{"formula": "Al3VZr2", "sg": "R-3m, no. 166", "xc": "PBEsol", "ΔH_f [eV atom⁻¹]": -0.41}